Calculated properties

According to PET-MAD-S 1.6 (machine-learned potential), AgSnCl₃ (R-3) has a compression modulus of 23 GPa.
According to SG4, nitrogen-site phosphorus (P(N)) (next to 3 Nb and 3 Zr) in Zr₂TaNb₃N₆ (Pm) (substituted fraction x = 1/12) has a density of states within about 0.4 eV of the Fermi energy of 0.346 states/eV per atom.